First-principles data

- BN in F-43m, interstitial C, charge -1, 1 unpaired electron: HSE06 (remark: from a small supercell, whose images affect the defect strongly) distance between C and its nearest N neighbour 1.30 Å, k_stretch(C–N) for the nearest N 60.9 eV/Å², nearest-neighbor C–B distance (2 B atoms) 1.45 Å, C–B bond-stretching stiffness for each of the 2 B atoms closest to C 33.6 eV/Å²